First-principles data

[HSE06 hybrid DFT] YLuS3 (Cmcm): calculated band gap = 1.59 eV
[sX-LDA] mercuric selenide(100) surface (Pmn2_1), 7.9-Å-thick slab (remark: doubtful: a label or description may not fit the structure that was computed): calculated band gap = 0.99 eV [experiment: bulk HgSe (F-43m): band gap = 0.0 eV (zero-gap material)]
[rVV10] Sn5Te6 (C2/m), Se dopant on a Te site (Se_Te) (site 1 of 3), on 1 of 18 sublattice sites: density of states within about 0.4 eV of the Fermi level = 0.522 states/eV per atom
[PET-OMat-S (machine-learned potential)] Sc3PtGa5 (P-62m): shear modulus (Hill average) = 59.29 GPa, Young's modulus (Hill average) = 147.2 GPa, elastic constant C11 = 161.7 GPa, elastic constant C12 = 54.50 GPa, elastic constant C13 = 66.23 GPa, elastic constant C33 = 156.3 GPa
[DFT-LDA] tantalum tetratelluride (C2/c), In dopant on a Ta site (In_Ta), on 1 of 6 sublattice sites (remark: doubtful: it includes the strain energy of another functional's geometry): substitution energy = 1.64 eV
[MACE-MPA-0+D3(BJ) (machine-learned potential)] BaSrSi (F-43m): lowest optical phonon at the zone centre (negative if imaginary) = 91.94 cm⁻¹
[DFT (PBEsol)] Ti2Ni (Fd-3m), Pb dopant on a Ti site (Pb_Ti) (14-fold site), on 1 of 16 sublattice sites: substitution energy = 0.12 eV
[HSE06+D3(BJ)] In2Ga4Te3Se3 (Cm), sheet, 1 layer (remark: doubtful): electron affinity = 3.68 eV
[r2SCAN meta-GGA] MgGaSnN3 (Cc), neutral Sn vacancy (V_Sn), supercell size: 36 atoms: net spin moment of the cell = 4 μB, largest spin moment on one atom = 0.694 μB
[r2SCAN meta-GGA] MoCS (Cmc21), P substituting for S, 1 in 12 (remark: doubtful: it includes the strain energy of another functional's geometry): substitution energy = -0.45 eV
[DFT-LDA] Zn4SeTe2S (Cm): mean electron mass = 0.12 electron masses
[HSE12s] MnCo2Ge (I4/mmm) (remark: doubtful): volume = 14.2 Å³ per atom
[WC] B2 rhodium aluminide (Pm-3m), Sb dopant on an Al site (Sb_Al), on 1 of 16 sublattice sites (remark: doubtful: it includes the strain energy of another functional's geometry): substitution energy = 3.27 eV
[r²SCAN+SOC] YAu8Al2 (C2/m), Zr dopant on an Y site (Zr_Y), on 1 of 4 sublattice sites (remark: doubtful: it includes the strain energy of another functional's geometry): substitution energy = 1.41 eV
[r2SCAN meta-GGA] RhPt (P4/nmm), (100) surface, 10.9 Å film: mean distance to the nearest neighbour = 2.623 Å, distance between the film's outermost nuclei = 9.300 Å, shortest distance between two atoms = 2.574 Å
[r2SCAN meta-GGA] SrHfO3 (Cmcm), Er substituting for Sr (8-fold site), 25% Er (remark: doubtful): net spin moment of the cell = 2.43 μB, largest spin moment on one atom = 2.428 μB
[AK13] Al7NAs6 (R3), Mg dopant on an Al site (Mg_Al) (site 1 of 3), on 1 of 21 sublattice sites (remark: doubtful): net spin moment of the cell = 0.998 μB
[r2SCAN meta-GGA] CrFe5Ni6 (C2/m): lattice constant a = 12.33 Å, lattice constant b = 5.034 Å, lattice constant c = 4.365 Å
[DFT (PBEsol)] VTa4NbC6 (P-3m1), neutral vanadium vacancy (Vac_V), supercell size: 48 atoms: density of states within about 0.4 eV of the Fermi level = 0.343 states/eV per atom
[r²SCAN+SOC] HfNb2Se6, Sb substituting for Nb in a sheet, 1 in 6: work function = 5.34 eV
[r²SCAN+rVV10] Pt4Ag (C2/m): calculated band gap = 0.00 eV
[r²SCAN+D3(BJ)+SOC] ordered Mg0.5Zn0.5Se(010) surface (Pmc2_1), 21.3-Å-thick slab: electron affinity = 3.58 eV
[rev-vdW-DF2] HfZr3NbS10 (P3m1), Sb substituting for S (site 7 of 10), 1 in 30: substitution energy = 3.18 eV
[r²SCAN+D4] LaGaAl3 (I4mm), neutral Al vacancy (V_Al) (4-fold site), 45-atom supercell, referenced to the pure elements (remark: doubtful: it includes the strain energy of another functional's geometry): defect formation energy = 0.89 eV
[optB86b-vdW] palladium silicide (P31m), As dopant on a Si site (As_Si) (site 2 of 2), on 1 of 9 sublattice sites: density of states within about 0.4 eV of the Fermi level = 0.206 states/eV per atom
[PET-OMat-S (machine-learned potential)] CsTaP2O8 (C2/m), neutral P interstitial (P_i), 48-atom supercell, referenced to the pure elements: defect formation energy = 2.75 eV
[r2SCAN meta-GGA] Ti12Mo2FeNi (Cmmm): density = 5.772 g/cm³, mean distance to the nearest neighbour = 2.668 Å, lattice constant a = 6.162 Å, lattice constant b = 13.35 Å, lattice constant c = 6.159 Å, mean distance from Fe to its 8 nearest neighbours = 2.599 Å
[PBEsol+DMFT] MgCu3O4 (Cmmm): largest lasting moment of a d shell in the paramagnet = 0.895 μB, largest instantaneous moment of a d shell = 0.953 μB
[r2SCAN meta-GGA] Hf2N2Se(100) surface (Immm), 5.3-Å-thick slab: work function = 4.30 eV
[HSE06 hybrid DFT] Ga4NP2As (P3m1), (11-20) surface, 7.4 Å film: calculated smallest direct gap = 1.895 eV
[r2SCAN meta-GGA] Ca3Cu (P4/mmm): density of states within about 0.4 eV of the Fermi level = 0.875 states/eV per atom
[PET-MAD-S 1.6 (machine-learned potential)] BaSrPt2Al12 (I4/mmm): shear modulus (Hill average) = 49.30 GPa, Young's modulus (Hill average) = 121.9 GPa, highest zone-centre vibration of the computed cell = 384.5 cm⁻¹, energy of mixing from BaPtAl6 and SrPtAl6 in the P4/mmm structure = 1.885 meV/atom, Poisson's ratio (Hill average) = 0.236, longitudinal speed of sound in a polycrystal = 5.455 km/s